monoclinic Ga2O3, Ca(Ga), charge 0, spin 1/2, on the Ga site with 6 O at a mean 2.00 Å, about C1 symmetry, nucleus: O with 2 Ga at 1.91 to 2.07 Å and 1 Ca at 2.32 Å, with the most spin | DD-PBE0 on HSE06 geometries | isotropic ¹⁷O hyperfine constant A_iso: -56.0 MHz | ¹⁷O anisotropic HFCC A_aniso (A∥ = A_iso + 2A_aniso): -128 MHz | ¹⁷O quadrupolar coupling constant CQ: -14.5 MHz | Voronoi atomic spin population ρ: 0.868 electrons
monoclinic ZrO2 in P21/c, Ge on Zr's site next to a vacancy of O, charge -1, spin 1/2, on the O site with 3 Zr at a mean 2.09 Å, about C1 symmetry, nucleus: O with 3 Zr at 2.08 to 2.16 Å, 2.97 Å from the atom with the most spin | PBEsol on HSE06 geometries | isotropic ¹⁷O hyperfine constant A_iso: -7.05 MHz | ¹⁷O anisotropic HFCC A_aniso (A∥ = A_iso + 2A_aniso): -1.03 MHz | ¹⁷O quadrupolar coupling constant CQ: 1.71 MHz | Voronoi atomic spin population ρ: 0.016 electrons
α-quartz SiO2, B(Si)-Na(i) pair, charge -1, spin 1/2, about C1 symmetry, nucleus: O with 2 Si at 1.60 to 1.66 Å, 1.66 Å from the atom with the most spin | DD-PBE0 on HSE06 geometries (remark: this charge is never the stable one) | isotropic ¹⁷O hyperfine constant A_iso: -53.9 MHz | ¹⁷O anisotropic HFCC A_aniso (A∥ = A_iso + 2A_aniso): -2.62 MHz | ¹⁷O quadrupolar coupling constant CQ: -5.79 MHz | Voronoi atomic spin population ρ: 0.025 electrons
ZnO, Na(Zn)-Vac(O) pair, charge 0, spin 1/2, about Cs symmetry, nucleus: O with 4 Zn at 1.94 to 2.00 Å, 1.94 Å from the atom with the most spin, mean of 2 alike | DD-PBE0 on HSE06 geometries (remark: this charge is never the stable one) | isotropic ¹⁷O hyperfine constant A_iso: -17.8 MHz | ¹⁷O anisotropic HFCC A_aniso (A∥ = A_iso + 2A_aniso): -3.53 MHz | ¹⁷O quadrupolar coupling constant CQ: -0.98 MHz | Voronoi atomic spin population ρ: 0.024 electrons
monoclinic HfO2, Br(O), charge +2, spin 1/2, on the O site with 3 Hf at a mean 2.08 Å, about C1 symmetry, nucleus: O with 3 Hf at 2.04 to 2.15 Å, 2.64 Å from the atom with the most spin | r2SCAN on HSE06 geometries (remark: this charge is never the stable one; in a test radical the isotropic part was over 25% off the all-electron value) | isotropic ¹⁷O hyperfine constant A_iso: -9.73 MHz | ¹⁷O anisotropic HFCC A_aniso (A∥ = A_iso + 2A_aniso): -7.34 MHz
hexagonal La2O3 in P-3m1, Hf on La's site next to a vacancy of O, charge -3, spin 1, on the O site with 4 La at a mean 2.39 Å, about Cs symmetry, nucleus: O with 1 Hf at 2.04 Å and 3 La at 2.43 to 2.61 Å, 2.61 Å from the atom with the most spin | DD-PBE0 on HSE06 geometries (remark: the ground state is unsure) | isotropic ¹⁷O hyperfine constant A_iso: -2.82 MHz | ¹⁷O anisotropic HFCC A_aniso (A∥ = A_iso + 2A_aniso): -1.98 MHz | Voronoi atomic spin population ρ: 0.095 electrons
C-type Y2O3, Al(Y)-O(i) pair, charge +1, spin 1/2, on the Y site with 6 O at a mean 2.28 Å, about C1 symmetry, nucleus: O with 1 O at 1.44 Å and 3 Y at 2.24 to 2.37 Å, 3.42 Å from the atom with the most spin | PBEsol on HSE06 geometries (remark: this charge is never the stable one) | isotropic ¹⁷O hyperfine constant A_iso: -2.78 MHz | ¹⁷O anisotropic HFCC A_aniso (A∥ = A_iso + 2A_aniso): -15.6 MHz | ¹⁷O quadrupolar coupling constant CQ: -16.6 MHz | Voronoi atomic spin population ρ: 0.088 electrons
HfSiO4 in I41/amd, Al on Si's site next to Ti on Hf's site, charge +1, spin 1, about C1 symmetry, nucleus: O with 1 Al at 1.80 Å and 2 Hf at 2.20 to 2.36 Å, with the most spin | hybrid DFT (HSE06) | isotropic ¹⁷O hyperfine constant A_iso: -23.7 MHz | ¹⁷O anisotropic HFCC A_aniso (A∥ = A_iso + 2A_aniso): -62.5 MHz | ¹⁷O quadrupolar coupling constant CQ: -14.4 MHz | EFG asymmetry parameter η: 0.19 | Voronoi atomic spin population ρ: 0.840 electrons | PAW-sphere s spin population of the atom: 0.012 electrons
rutile TiO2 in P42/mnm, Tc on Ti's site, charge +1, spin 1, about C2 symmetry, nucleus: O with 2 Ti at 1.95 to 1.96 Å and 1 Tc at 1.99 Å, 1.99 Å from the atom with the most spin, mean of 2 alike | PBEsol on HSE06 geometries | isotropic ¹⁷O hyperfine constant A_iso: 0.42 MHz | ¹⁷O anisotropic HFCC A_aniso (A∥ = A_iso + 2A_aniso): 3.46 MHz | Voronoi atomic spin population ρ: 0.095 electrons
alpha-Al2O3 in R-3c, Co(i), charge 0, spin 1/2, about C1 symmetry, nucleus: O with 4 Al at 1.89 to 2.00 Å, 2.37 Å from the atom with the most spin | r2SCAN on HSE06 geometries (remark: this charge is never the stable one; in a test radical the isotropic part was over 25% off the all-electron value) | isotropic ¹⁷O hyperfine constant A_iso: -28.9 MHz | ¹⁷O anisotropic HFCC A_aniso (A∥ = A_iso + 2A_aniso): -4.45 MHz
zircon-type ZrSiO4, F(O)-H(i) pair, charge -1, spin 1/2, about C1 symmetry, nucleus: O with 1 Si at 1.61 Å and 2 Zr at 2.19 Å, 2.19 Å from the atom with the most spin, the lower in isotropic coupling's size of 2 such | DD-PBE0 on HSE06 geometries | isotropic ¹⁷O hyperfine constant A_iso: 1.66 MHz | ¹⁷O anisotropic HFCC A_aniso (A∥ = A_iso + 2A_aniso): -1.93 MHz | Voronoi atomic spin population ρ: 0.038 electrons
InGaZnO4 in P2/m, W on In's site, Ga and Zn ordered in rows, charge +1, spin 1, on the In site with 6 O at a mean 2.19 Å, about C2h symmetry, nucleus: O with 1 Ga at 1.96 Å and 3 In at 2.19 to 2.23 Å, 3.94 Å from the atom with the most spin, mean of 4 alike | DD-PBE0 on HSE06 geometries (remark: sensitive to the k-mesh) | isotropic ¹⁷O hyperfine constant A_iso: -2.62 MHz | ¹⁷O anisotropic HFCC A_aniso (A∥ = A_iso + 2A_aniso): -0.49 MHz | ¹⁷O quadrupolar coupling constant CQ: -1.38 MHz | Voronoi atomic spin population ρ: 0.004 electrons